DFT results

crystal; space group; theory; onset of direct absorption at 1 per μm [eV]; computed onset above band gap [eV]; onset of direct absorption at 10 per μm [eV]; direct absorption at 589 nm [per μm]; efficiency of an ideal solar cell 0.5 μm thick by direct absorption [%]
KAmN₄H₈; C2/c, #15; r2SCAN shifted to the HSE06 gap; 2.78; 0.04; 2.80; 0.00; 7.0